Relaxed structures from a DFT study of W on Cd's site in CdTe (F-43m)

They can include metastable forms and reference structures, such as a clean host or a free molecule. Learned potentials proposed many of the starting structures, and made any amorphous part.

A periodic cell (Cd127Te128W, charge +2, net moment 2 μB), relaxed in r2SCAN:
256
Lattice="-13.1149 13.1149 13.1149 13.1149 -13.1149 13.1149 13.1149 13.1149 -13.1149" pbc="T T T"
Cd 13.04 9.806 -9.805
Cd 9.805 13.042 -9.805
Te 8.196 8.197 -8.197
Te 14.758 8.226 -8.225
Te 11.483 11.484 -8.172
Te 8.225 14.759 -8.225
Cd 6.553 6.554 -6.554
Cd 13.115 6.57 -6.57
Cd 6.569 13.115 -6.569
Cd 9.82 9.821 -6.534
Te 8.193 4.917 -4.916
Te 14.756 4.932 -4.931
Te 4.916 8.193 -4.916
Te 11.48 8.196 -4.917
Te 8.196 11.48 -4.917
Te 4.931 14.757 -4.931
Cd 6.572 3.274 -3.274
Cd 13.117 3.29 -3.289
Cd 19.649 3.295 -3.295
Cd 3.273 6.572 -3.274
Cd 9.835 6.555 -3.277
Cd 16.391 6.561 -3.28
Cd 6.554 9.835 -3.277
Cd 13.11 9.83 -3.261
Cd 3.289 13.117 -3.289
Cd 9.83 13.111 -3.261
Cd 6.56 16.392 -3.28
Cd 3.294 19.65 -3.295
Te 8.217 1.644 -1.644
Te 14.747 1.645 -1.644
Te 21.286 1.631 -1.631
Te 4.889 4.89 -1.644
Te 11.48 4.922 -1.644
Te 18.031 4.919 -1.635
Te 1.643 8.217 -1.644
Te 8.183 8.184 -1.642
Te 14.758 8.194 -1.635
Te 4.921 11.48 -1.644
Te 11.47 11.471 -1.632
Te 1.644 14.747 -1.644
Te 8.193 14.759 -1.635
Te 4.918 18.032 -1.635
Te 1.63 21.287 -1.631
Te 1.524 1.525 -1.525
W -0.001 0.001 0
Cd 6.615 0.001 0
Cd 13.115 0 0
Cd 19.613 0 0
Cd 9.854 3.285 0.004
Cd 16.375 3.285 -0.004
Cd 6.545 6.545 -0.001
Cd -0.001 6.616 0
Cd 13.115 6.558 0
Cd 9.825 9.826 -0.002
Cd 3.284 9.854 0.004
Cd 0 13.115 0
Cd 6.557 13.115 0
Cd 3.284 16.376 -0.005
Cd -0.001 19.615 0
Cd 3.309 3.31 0.074
Te 1.524 -1.524 1.524
Te -1.525 1.525 1.524
Te 8.216 -1.643 1.644
Te 14.747 -1.644 1.644
Te 21.286 -1.63 1.631
Te 4.942 1.631 1.631
Te 11.483 1.645 1.644
Te 18.013 1.644 1.644
Te 1.63 4.943 1.631
Te 8.197 4.919 1.635
Te 14.75 4.922 1.644
Te -1.644 8.217 1.644
Te 4.918 8.198 1.634
Te 11.471 8.194 1.635
Te 1.644 11.483 1.644
Te 8.193 11.471 1.635
Te -1.644 14.747 1.644
Te 4.921 14.75 1.643
Te 1.643 18.014 1.643
Te -1.632 21.288 1.631
Cd 6.572 -3.273 3.273
Cd 13.117 -3.289 3.289
Cd 19.649 -3.294 3.294
Cd 9.854 0.005 3.285
Cd 16.375 -0.004 3.285
Cd 3.309 0.074 3.309
Cd 0.073 3.31 3.31
Cd 6.58 3.295 3.294
Cd 13.113 3.29 3.289
Cd 19.657 3.274 3.274
Cd -3.274 6.573 3.274
Cd 3.294 6.58 3.294
Cd 9.837 6.56 3.279
Cd 16.394 6.555 3.277
Cd 6.559 9.838 3.279
Cd 13.119 9.831 3.261
Cd 0.004 9.854 3.284
Cd -3.289 13.117 3.289
Cd 3.289 13.113 3.289
Cd 9.829 13.119 3.261
Cd -0.005 16.376 3.284
Cd 6.554 16.395 3.276
Cd -3.295 19.65 3.294
Cd 3.273 19.658 3.273
Te 8.192 -4.916 4.916
Te 14.756 -4.931 4.931
Te 4.889 -1.644 4.889
Te 11.479 -1.643 4.921
Te 18.032 -1.635 4.919
Te 1.63 1.631 4.943
Te 8.198 1.635 4.919
Te 14.75 1.644 4.922
Te -1.645 4.89 4.89
Te 4.918 4.918 4.918
Te 11.473 4.932 4.931
Te 18.037 4.917 4.917
Te -4.916 8.193 4.916
Te 1.634 8.198 4.919
Te 8.198 8.199 4.922
Te 14.749 8.197 4.917
Te -1.644 11.48 4.921
Te 4.931 11.473 4.931
Te 11.47 11.471 4.898
Te 8.195 14.75 4.916
Te -4.931 14.757 4.931
Te 1.643 14.751 4.921
Te -1.635 18.032 4.919
Te 4.916 18.038 4.916
Cd 6.545 0 6.545
Cd -0.001 6.545 6.545
Cd 9.84 9.842 6.542
Cd 6.553 -6.553 6.553
Cd 13.115 -6.569 6.569
Cd 3.273 -3.273 6.572
Cd 9.835 -3.277 6.554
Cd 16.391 -3.279 6.56
Cd 0 0 6.616
Cd 13.115 0 6.557
Cd -3.274 3.274 6.573
Cd 3.294 3.294 6.58
Cd 9.838 3.28 6.56
Cd 16.394 3.277 6.555
Cd -6.554 6.554 6.554
Cd 6.561 6.561 6.561
Cd 13.114 6.57 6.569
Cd -3.277 9.836 6.555
Cd 3.279 9.838 6.56
Cd -6.569 13.116 6.569
Cd 0 13.115 6.557
Cd 6.569 13.115 6.569
Cd -3.28 16.392 6.56
Cd 3.276 16.395 6.554
Te 8.196 -8.196 8.196
Te 14.758 -8.225 8.225
Te 4.916 -4.916 8.192
Te 11.48 -4.917 8.196
Te 1.643 -1.644 8.217
Te 8.183 -1.642 8.183
Te 14.758 -1.635 8.193
Te -1.644 1.644 8.217
Te 4.918 1.635 8.198
Te 11.471 1.635 8.193
Te -4.917 4.917 8.193
Te 1.634 4.919 8.198
Te 8.198 4.922 8.198
Te 14.749 4.917 8.196
Te -8.197 8.197 8.197
Te -1.642 8.184 8.184
Te 4.922 8.199 8.198
Te 11.47 8.226 8.225
Te -4.917 11.481 8.196
Te 1.635 11.472 8.193
Te 8.224 11.471 8.225
Te -8.225 14.759 8.225
Te -1.635 14.759 8.193
Te 4.916 14.75 8.196
Cd 13.041 -9.805 9.805
Cd 9.82 -6.534 9.82
Cd 6.554 -3.277 9.835
Cd 13.11 -3.261 9.83
Cd 9.825 -0.002 9.825
Cd 6.56 3.28 9.838
Cd 13.118 3.261 9.83
Cd 9.84 6.543 9.841
Cd -3.277 6.555 9.835
Cd 3.279 6.56 9.838
Cd -6.535 9.821 9.82
Cd -0.002 9.826 9.826
Cd 6.542 9.841 9.841
Cd 13.188 9.805 9.805
Cd -9.805 13.042 9.805
Cd -3.261 13.111 9.83
Cd 3.26 13.12 9.83
Cd 9.804 13.189 9.805
Cd 3.284 0.004 9.854
Cd 0.004 3.285 9.854
Te 11.483 -8.172 11.484
Te 8.196 -4.917 11.48
Te 4.921 -1.644 11.48
Te 11.47 -1.632 11.47
Te 1.644 1.644 11.483
Te 8.193 1.635 11.471
Te -1.644 4.922 11.48
Te 4.931 4.931 11.473
Te 11.47 4.899 11.471
Te -4.917 8.197 11.48
Te 1.635 8.194 11.471
Te 8.224 8.226 11.471
Te -8.172 11.484 11.484
Te -1.632 11.471 11.471
Te 4.898 11.471 11.471
Te 11.59 11.591 11.59
Cd 9.804 -9.805 13.041
Cd -9.806 9.806 13.041
Cd 6.569 -6.569 13.115
Cd 3.289 -3.289 13.117
Cd 9.83 -3.261 13.11
Cd 0 0 13.115
Cd 6.557 0 13.115
Cd -3.29 3.289 13.117
Cd 3.289 3.289 13.113
Cd 9.83 3.261 13.119
Cd -6.57 6.57 13.115
Cd 0 6.558 13.115
Cd 6.569 6.57 13.114
Cd -3.261 9.831 13.11
Cd 3.261 9.83 13.119
Cd 9.805 9.806 13.188
Te 1.644 -1.644 14.747
Te -1.645 1.644 14.747
Te 1.643 4.922 14.75
Te 8.196 4.917 14.749
Te 4.917 8.196 14.749
Te 8.225 -8.225 14.759
Te 4.931 -4.931 14.757
Te 8.193 -1.635 14.758
Te 4.921 1.644 14.75
Te -4.932 4.932 14.756
Te -8.226 8.226 14.759
Te -1.635 8.194 14.758
Cd 6.56 -3.279 16.392
Cd 3.284 -0.004 16.376
Cd -0.005 3.285 16.376
Cd 6.555 3.277 16.394
Cd -3.28 6.56 16.391
Cd 3.277 6.555 16.394
Te 4.919 -1.634 18.032
Te 1.643 1.644 18.013
Te -1.635 4.919 18.031
Te 4.916 4.916 18.037
Cd 3.294 -3.294 19.649
Cd -0.001 0.001 19.614
Cd -3.295 3.295 19.649
Cd 3.273 3.274 19.657
Te 1.63 -1.63 21.287
Te -1.632 1.631 21.287

A periodic cell (Cd127Te128W, charge +1, net moment 3 μB), relaxed in r2SCAN:
256
Lattice="-13.1149 13.1149 13.1149 13.1149 -13.1149 13.1149 13.1149 13.1149 -13.1149" pbc="T T T"
Cd 13.091 9.875 -9.871
Cd 9.877 13.093 -9.872
Te 8.197 8.197 -8.195
Te 14.745 8.242 -8.241
Te 11.486 11.486 -8.192
Te 8.243 14.746 -8.242
Cd 6.555 6.555 -6.554
Cd 13.118 6.584 -6.582
Cd 9.834 9.834 -6.553
Cd 6.585 13.118 -6.583
Te 8.19 4.914 -4.915
Te 14.752 4.938 -4.935
Te 4.914 8.191 -4.915
Te 11.478 8.199 -4.921
Te 8.2 11.479 -4.921
Te 4.939 14.752 -4.936
Cd 6.557 3.274 -3.273
Cd 13.118 3.292 -3.291
Cd 19.666 3.288 -3.281
Cd 3.273 6.559 -3.274
Cd 9.835 6.557 -3.281
Cd 16.394 6.559 -3.28
Cd 6.556 9.836 -3.281
Cd 13.113 9.833 -3.269
Cd 3.292 13.119 -3.292
Cd 9.833 13.114 -3.269
Cd 6.56 16.394 -3.28
Cd 3.288 19.664 -3.282
Te 8.206 1.641 -1.642
Te 14.749 1.646 -1.644
Te 21.306 1.633 -1.63
Te 4.9 4.901 -1.637
Te 11.478 4.921 -1.644
Te 18.034 4.919 -1.636
Te 1.641 8.208 -1.643
Te 8.191 8.191 -1.643
Te 14.758 8.195 -1.636
Te 4.921 11.479 -1.644
Te 11.472 11.473 -1.635
Te 1.646 14.749 -1.644
Te 8.195 14.759 -1.636
Te 4.919 18.034 -1.636
Te 1.633 21.304 -1.63
Te 1.54 1.542 -1.452
Cd 6.585 0.003 0.004
Cd 9.846 3.281 -0.001
Cd 16.386 3.281 -0.002
Cd 0.003 6.587 0.003
Cd 6.55 6.551 -0.003
Cd 13.116 6.556 -0.001
Cd 3.281 9.847 -0.001
Cd 9.83 9.83 -0.001
Cd 6.557 13.117 0
Cd 13.112 13.113 0.003
Cd 3.281 16.386 -0.002
Cd 3.294 3.296 0.057
Te 1.538 -1.455 1.54
Te -1.452 1.543 1.542
Te 8.205 -1.643 1.642
Te 14.749 -1.644 1.647
Te 21.306 -1.63 1.634
Te 4.946 1.645 1.645
Te 11.478 1.638 1.638
Te 18.026 1.64 1.641
Te 1.645 4.949 1.645
Te 8.201 4.922 1.633
Te 14.755 4.92 1.642
Te -1.644 8.208 1.641
Te 4.921 8.203 1.633
Te 11.476 8.197 1.636
Te 1.638 11.48 1.639
Te 8.197 11.477 1.636
Te -1.645 14.749 1.647
Te 4.92 14.755 1.642
Te 1.64 18.025 1.641
Te -1.631 21.304 1.634
Cd 6.557 -3.274 3.274
Cd 13.118 -3.291 3.293
Cd 19.666 -3.282 3.288
Cd 9.846 -0.001 3.281
Cd 16.386 -0.002 3.281
Cd 3.292 0.057 3.293
Cd 0.056 3.297 3.296
Cd 6.58 3.294 3.294
Cd 13.116 3.278 3.278
Cd 19.677 3.272 3.272
Cd -3.275 6.559 3.274
Cd 3.294 6.583 3.294
Cd 9.84 6.559 3.275
Cd 16.4 6.555 3.277
Cd -0.002 9.847 3.281
Cd 6.559 9.841 3.275
Cd 13.122 9.832 3.269
Cd -3.293 13.119 3.293
Cd 3.278 13.117 3.279
Cd 9.832 13.122 3.269
Cd -0.002 16.386 3.282
Cd 6.555 16.4 3.278
Cd -3.283 19.665 3.289
Cd 3.272 19.676 3.273
Te 8.19 -4.915 4.915
Te 14.752 -4.935 4.939
Te 4.898 -1.637 4.899
Te 11.478 -1.644 4.922
Te 18.034 -1.636 4.919
Te 1.644 1.646 4.947
Te 8.201 1.633 4.921
Te 14.754 1.642 4.92
Te -1.638 4.902 4.901
Te 4.92 4.921 4.921
Te 11.473 4.916 4.916
Te 18.044 4.912 4.912
Te -4.916 8.191 4.915
Te 1.632 8.203 4.922
Te 8.194 8.195 4.913
Te 14.758 8.196 4.918
Te -1.645 11.479 4.922
Te 4.916 11.474 4.917
Te 11.473 11.473 4.904
Te -4.937 14.752 4.939
Te 1.642 14.754 4.921
Te 8.197 14.758 4.919
Te -1.637 18.034 4.92
Te 4.912 18.044 4.913
Cd 6.549 -0.003 6.55
Cd 13.121 6.547 6.548
Cd 9.836 9.836 6.537
Cd 6.549 13.121 6.549
Cd 13.111 13.112 6.527
Cd 6.554 -6.555 6.555
Cd 13.117 -6.582 6.585
Cd 3.273 -3.274 6.558
Cd 9.835 -3.281 6.557
Cd 16.394 -3.28 6.56
Cd 0.003 0.004 6.586
Cd 13.116 -0.001 6.556
Cd -3.274 3.274 6.558
Cd 3.293 3.294 6.582
Cd 9.839 3.275 6.559
Cd 16.401 3.277 6.555
Cd -6.555 6.555 6.555
Cd -0.004 6.552 6.551
Cd 6.56 6.561 6.56
Cd -3.282 9.836 6.557
Cd 3.275 9.841 6.56
Cd -6.584 13.118 6.585
Cd -0.001 13.117 6.557
Cd -3.281 16.394 6.56
Cd 3.277 16.4 6.556
Te 8.197 -8.196 8.198
Te 14.745 -8.241 8.243
Te 4.914 -4.915 8.191
Te 11.478 -4.921 8.2
Te 1.641 -1.643 8.207
Te 8.189 -1.643 8.19
Te 14.758 -1.636 8.195
Te -1.643 1.642 8.207
Te 4.92 1.633 8.202
Te 11.476 1.636 8.197
Te -4.915 4.914 8.191
Te 1.632 4.922 8.202
Te 8.194 4.913 8.195
Te 14.758 4.917 8.197
Te -8.196 8.197 8.198
Te -1.644 8.191 8.192
Te 4.913 8.195 8.195
Te 11.461 8.185 8.185
Te -4.922 11.478 8.2
Te 1.636 11.477 8.198
Te 8.187 11.461 8.187
Te -8.243 14.746 8.244
Te -1.637 14.758 8.196
Te 4.918 14.758 8.197
Cd 9.833 -6.552 9.834
Cd 6.556 -3.281 9.836
Cd 13.113 -3.268 9.833
Cd 3.28 -0.001 9.847
Cd 9.829 -0.001 9.83
Cd -0.002 3.282 9.847
Cd 6.559 3.275 9.84
Cd 13.122 3.268 9.832
Cd 9.836 6.536 9.837
Cd -3.282 6.557 9.836
Cd 3.274 6.56 9.841
Cd -6.554 9.834 9.834
Cd -0.002 9.831 9.831
Cd 6.537 9.836 9.837
Cd 13.164 9.772 9.773
Cd -3.27 13.113 9.834
Cd 3.269 13.122 9.833
Cd 9.777 13.162 9.777
Cd 13.092 -9.871 9.876
Cd -9.873 13.093 9.877
Te 11.452 11.446 11.45
Te 11.486 -8.191 11.487
Te 8.199 -4.921 11.478
Te 4.921 -1.644 11.479
Te 11.472 -1.635 11.472
Te 1.638 1.639 11.479
Te 8.196 1.636 11.477
Te -1.645 4.922 11.479
Te 4.916 4.916 11.474
Te 11.473 4.903 11.474
Te -4.922 8.2 11.479
Te 1.636 8.197 11.477
Te 8.186 8.186 11.462
Te -8.193 11.486 11.487
Te -1.636 11.473 11.473
Te 4.903 11.473 11.474
W 12.999 13.002 13.001
Cd 9.876 -9.871 13.093
Cd 6.584 -6.582 13.118
Cd 3.292 -3.291 13.119
Cd 9.832 -3.268 13.114
Cd 6.556 0 13.117
Cd 13.112 0.003 13.113
Cd -3.292 3.292 13.119
Cd 3.277 3.278 13.117
Cd 9.831 3.268 13.123
Cd 6.548 6.548 13.121
Cd 13.111 6.526 13.112
Cd -6.583 6.584 13.119
Cd -0.001 6.557 13.117
Cd -3.27 9.833 13.114
Cd 3.269 9.832 13.123
Cd -9.873 9.875 13.093
Cd 0.002 13.113 13.113
Cd 6.527 13.111 13.112
Cd 9.775 9.774 13.163
Te 8.242 -8.241 14.746
Te 1.646 -1.644 14.749
Te -1.644 1.647 14.749
Te -8.242 8.242 14.746
Te 4.938 -4.936 14.752
Te 8.194 -1.636 14.759
Te 4.919 1.642 14.755
Te -4.936 4.939 14.753
Te 1.641 4.921 14.755
Te 8.196 4.918 14.759
Te -1.637 8.195 14.759
Te 4.918 8.197 14.759
Cd 6.559 -3.28 16.394
Cd 3.28 -0.002 16.387
Cd -0.002 3.282 16.387
Cd 6.554 3.277 16.401
Cd -3.281 6.56 16.395
Cd 3.277 6.555 16.401
Te 4.918 -1.636 18.035
Te 1.64 1.641 18.026
Te -1.637 4.919 18.035
Te 4.912 4.912 18.045
Cd 3.288 -3.282 19.666
Cd -3.282 3.288 19.666
Cd 3.272 3.272 19.678
Te 1.633 -1.631 21.306
Te -1.63 1.633 21.306

A periodic cell (Cd127Te128W, net moment 4 μB), relaxed in r2SCAN:
256
Lattice="-13.1149 13.1149 13.1149 13.1149 -13.1149 13.1149 13.1149 13.1149 -13.1149" pbc="T T T"
Te 11.489 11.49 -8.276
Cd 6.558 6.559 -6.557
Cd 9.856 9.856 -6.611
Te 11.478 8.214 -4.95
Te 8.213 11.478 -4.95
Te 8.204 4.923 -4.921
Te 4.922 8.205 -4.921
Cd 6.571 3.281 -3.278
Cd 13.117 3.295 -3.286
Cd 19.649 3.287 -3.283
Cd 3.28 6.572 -3.278
Cd 9.847 6.575 -3.296
Cd 16.384 6.57 -3.291
Cd 6.574 9.848 -3.296
Cd 13.114 9.846 -3.3
Cd 3.294 13.118 -3.286
Cd 9.845 13.115 -3.3
Cd 6.569 16.384 -3.29
Cd 3.286 19.65 -3.283
Te 4.96 4.96 -1.651
Te 11.482 11.483 -1.651
Te 8.214 1.647 -1.638
Te 21.277 1.649 -1.634
Te 14.746 1.65 -1.638
Te 11.48 4.937 -1.646
Te 18.017 4.933 -1.642
Te 1.646 8.215 -1.638
Te 8.22 8.22 -1.65
Te 14.747 8.211 -1.649
Te 4.936 11.481 -1.646
Te 1.65 14.747 -1.638
Te 8.21 14.748 -1.649
Te 4.933 18.017 -1.642
Te 1.648 21.278 -1.634
Te 1.641 1.642 -1.453
W -0.001 0.001 0.001
Cd 6.583 0 0.001
Cd 13.114 0 0.001
Cd 19.645 0 0.001
Cd 9.848 3.295 -0.001
Cd 16.38 3.295 0.003
Cd 3.359 3.36 0.035
Cd -0.001 6.584 0.001
Cd 6.59 6.591 0.004
Cd 13.114 6.575 0.001
Cd 3.294 9.849 -0.002
Cd 9.851 9.852 0.003
Cd -0.001 13.115 0.001
Cd 6.574 13.115 0.001
Cd 3.294 16.381 0.003
Cd -0.001 19.646 0.001
Te 4.951 1.649 1.636
Te 18.014 1.647 1.639
Te 11.482 1.65 1.64
Te 8.212 4.933 1.643
Te 14.748 4.937 1.648
Te 1.648 4.952 1.636
Te 4.933 8.213 1.643
Te 1.65 11.483 1.64
Te 4.936 14.749 1.648
Te 1.646 18.015 1.639
Te 11.481 8.211 1.651
Te 8.21 11.482 1.651
Cd 3.251 -0.019 3.18
Cd 22.977 0.02 3.181
Cd -0.02 3.252 3.181
Cd 0.019 22.978 3.181
Cd 6.571 -3.281 3.28
Cd 19.649 -3.287 3.284
Cd 9.848 0.002 3.274
Cd 16.381 -0.002 3.274
Cd 6.579 3.287 3.285
Cd 13.111 3.295 3.288
Cd 19.657 3.281 3.28
Cd -3.282 6.572 3.28
Cd 3.286 6.58 3.285
Cd 9.845 6.57 3.292
Cd 16.381 6.575 3.298
Cd 0.001 9.848 3.274
Cd 6.569 9.846 3.292
Cd 13.114 9.846 3.302
Cd 3.294 13.112 3.288
Cd 9.845 13.115 3.302
Cd -0.003 16.381 3.274
Cd 6.574 16.382 3.298
Cd 3.28 19.658 3.28
Te 1.625 1.626 4.839
Te 8.204 -4.923 4.922
Te 14.748 -4.934 4.938
Te 4.892 -1.633 4.868
Te 11.48 -1.641 4.916
Te 18.022 -1.636 4.917
Te 8.207 1.636 4.917
Te 14.748 1.641 4.916
Te 21.336 1.634 4.868
Te -1.634 4.893 4.868
Te 4.92 4.921 4.909
Te 11.48 4.934 4.938
Te 18.024 4.923 4.922
Te -4.924 8.205 4.922
Te 1.635 8.208 4.917
Te 8.204 8.205 4.937
Te -1.642 11.481 4.916
Te 4.933 11.481 4.938
Te -4.934 14.749 4.938
Te 1.64 14.749 4.916
Te -1.637 18.022 4.917
Te 4.922 18.025 4.922
Te 1.633 21.337 4.868
Te 14.751 8.214 4.952
Te 11.481 11.481 4.952
Te 8.213 14.751 4.952
Cd 3.276 -3.276 6.528
Cd -0.001 0 6.509
Cd 6.535 -0.006 6.524
Cd 19.693 0.006 6.524
Cd -3.277 3.276 6.528
Cd 3.258 3.259 6.504
Cd -0.007 6.536 6.524
Cd 0.006 19.694 6.524
Cd 6.558 -6.559 6.558
Cd 13.12 -6.579 6.592
Cd 9.837 -3.274 6.556
Cd 16.388 -3.277 6.56
Cd 13.114 0 6.558
Cd 9.84 3.277 6.56
Cd 16.391 3.274 6.556
Cd -6.56 6.559 6.558
Cd 6.555 6.556 6.558
Cd 13.108 6.579 6.592
Cd -3.275 9.838 6.556
Cd 3.276 9.841 6.56
Cd 9.838 9.839 6.588
Cd -6.579 13.121 6.592
Cd -0.001 13.115 6.558
Cd 6.578 13.109 6.592
Cd -3.278 16.389 6.56
Cd 3.273 16.392 6.556
Te 8.193 -8.194 8.208
Te 14.748 -8.222 8.248
Te 4.909 -4.91 8.18
Te 11.478 -4.907 8.199
Te 1.633 -1.634 8.164
Te 8.18 -1.634 8.178
Te 14.755 -1.634 8.2
Te -1.634 1.634 8.164
Te 4.9 1.637 8.165
Te 11.473 1.634 8.2
Te 18.048 1.634 8.178
Te -4.911 4.91 8.18
Te 1.636 4.901 8.165
Te 8.191 4.91 8.194
Te 14.75 4.907 8.199
Te -8.194 8.194 8.208
Te -1.635 8.181 8.178
Te 4.91 8.192 8.194
Te 11.481 8.222 8.248
Te -4.908 11.479 8.199
Te 1.633 11.474 8.2
Te 8.221 11.481 8.248
Te -8.222 14.749 8.248
Te -1.635 14.756 8.2
Te 4.907 14.751 8.199
Te 1.633 18.049 8.178
Cd 9.827 -6.535 9.832
Cd 6.544 -3.269 9.824
Cd 13.112 -3.266 9.843
Cd 3.268 0 9.815
Cd 9.82 -0.003 9.829
Cd -0.001 3.269 9.815
Cd 6.539 3.267 9.819
Cd 13.116 3.267 9.843
Cd -3.27 6.545 9.824
Cd 3.266 6.54 9.819
Cd 9.833 6.543 9.837
Cd -6.536 9.828 9.832
Cd -0.003 9.82 9.829
Cd 6.542 9.834 9.837
Cd -3.267 13.113 9.842
Cd 3.266 13.117 9.842
Cd 13.134 -9.862 9.936
Cd 13.095 9.863 9.936
Cd -9.863 13.134 9.935
Cd 9.862 13.095 9.936
Te 11.466 -8.163 11.481
Te 8.181 -4.902 11.473
Te 4.903 -1.633 11.466
Te 11.464 -1.632 11.477
Te 1.632 1.632 11.464
Te 8.177 1.634 11.469
Te -1.634 4.904 11.466
Te 4.894 4.895 11.465
Te 11.467 4.9 11.477
Te -4.903 8.182 11.473
Te 1.633 8.178 11.469
Te 8.154 8.155 11.464
Te -8.164 11.466 11.481
Te -1.633 11.465 11.477
Te 4.9 11.468 11.477
Te 11.473 11.473 11.663
Cd 9.754 -9.755 13.081
Cd 6.524 -6.524 13.112
Cd 3.262 -3.263 13.113
Cd 9.819 -3.266 13.118
Cd -0.001 0 13.116
Cd 6.539 0 13.116
Cd -3.264 3.263 13.113
Cd 3.262 3.263 13.118
Cd 9.819 3.266 13.113
Cd -6.525 6.525 13.112
Cd -0.001 6.54 13.116
Cd 6.524 6.525 13.119
Cd -9.756 9.755 13.081
Cd -3.267 9.82 13.118
Cd 3.266 9.82 13.113
Cd 9.754 9.755 13.15
Te 11.472 -11.473 14.569
Te -11.474 11.473 14.568
Te 8.154 -8.155 14.767
Te 4.894 -4.895 14.766
Te 11.467 -4.9 14.754
Te 1.632 -1.632 14.767
Te 8.177 -1.634 14.763
Te -1.633 1.632 14.767
Te 4.903 1.633 14.765
Te 11.464 1.632 14.754
Te -4.895 4.895 14.766
Te 1.632 4.904 14.765
Te 8.181 4.902 14.758
Te -8.155 8.155 14.767
Te -1.635 8.178 14.763
Te 4.902 8.182 14.758
Te 11.466 8.163 14.75
Te -4.901 11.468 14.754
Te 1.631 11.465 14.754
Te 8.162 11.467 14.751
Cd 6.539 -3.267 16.413
Cd 3.268 0 16.417
Cd 9.82 0.003 16.403
Cd -0.001 3.269 16.417
Cd 6.544 3.269 16.407
Cd -3.268 6.54 16.412
Cd 3.269 6.545 16.407
Cd 9.827 6.535 16.399
Cd 0.002 9.82 16.403
Te 8.193 8.194 18.024
Te 4.9 -1.636 18.066
Te 1.633 1.634 18.067
Te -1.637 4.901 18.066
Te 4.909 4.91 18.051
Cd 3.258 -3.259 19.728
Cd -0.001 0 19.723
Cd -3.259 3.259 19.727
Cd 3.276 3.276 19.703
Te 1.625 -1.625 21.392
Te -1.626 1.626 21.392
